DFT results

Ca8GaCr7F40 in P-1 by r2SCAN+U -> V/N 14.1 A^3/atom